1. Ag3V2O8 (P-1): r²SCAN+U E_form -1.33 eV per atom
2. CsV₁₄S₄ (cesium vanadium sulfide) (P4/mmm, tetragonal): GGA-PBEsol E_form -0.50 eV per atom
3. YSc₂TlN (yttrium scandium thallium nitride) (P4/mmm, tetragonal): r²SCAN E_form -1.15 eV per atom
4. Hf3CuBe5 (P-62m): r²SCAN E_form -0.18 eV per atom
5. K₁₄Pb₁₇O₂₄ (potassium lead oxide) (P1, triclinic): r²SCAN E_form -1.37 eV per atom
6. CaFe₃C (calcium iron carbide) (Pm3̄m, cubic): r²SCAN E_form 0.37 eV per atom
7. Ga₁₇As₁₅ (gallium arsenide) (I4̄3m, cubic): r²SCAN+rVV10 E_form -0.37 eV per atom
8. Ga₂SbO₅ (Cmcm, orthorhombic): r²SCAN+rVV10 E_form -1.73 eV per atom